At the r2SCAN level, ZrNiPt in Cmcm (remark: metallic, and in good metals electrons carry most of the heat) shows a bulk modulus divided by modulus of rigidity of 2.92, a longitudinal elastic wave velocity (vl) of 4.85 km s⁻¹, a S-wave velocity VS of 2.35 km s⁻¹, an average acoustic velocity of 2.64 km s⁻¹, a Debye temperature of 314 K and a minimum lattice thermal conductivity of 0.85 W/m-K. At the r2SCAN level, MgPdAuGa in F-43m (remark: metallic, and in good metals electrons carry most of the heat) shows a bulk modulus divided by modulus of rigidity of 4.20, a longitudinal elastic wave velocity (vl) of 3.93 km s⁻¹, a S-wave velocity VS of 1.67 km s⁻¹, an average acoustic velocity of 1.89 km s⁻¹, a Debye temperature of 224 K and a minimum lattice thermal conductivity of 0.64 W/m-K.